HSE06 hybrid DFT run on α-aluminium oxide (R-3c, #167), Ca–Ca defect pair (Ca_Al–Ca_Al), charge -1, spin 1/2, about C1 symmetry, nucleus: Al with 6 O at 1.85 to 1.98 Å, 2.76 Å from the atom with the most spin finished: e²qQ/h of ²⁷Al = -2.63 MHz, asymmetry parameter of the electric-field-gradient (EFG) tensor = 0.86, Voronoi atomic spin population ρ = -0.005 electrons, s-orbital spin population in the atom's PAW sphere = -0.001 electrons, PAW-sphere p spin population of the atom = -0.002 electrons, atomic d spin population ρd (PAW sphere) = -0.001 electrons
DD-PBE0 on HSE06 geometries run on wurtzite aluminum nitride, Cr substituting for Al, charge -1, spin 2, about C3v symmetry, nucleus: Al with 4 N at 1.86 to 1.91 Å, 3.08 Å from the atom with the most spin, mean of 3 alike finished: e²qQ/h of ²⁷Al = -3.90 MHz, Voronoi atomic spin population ρ = 0.010 electrons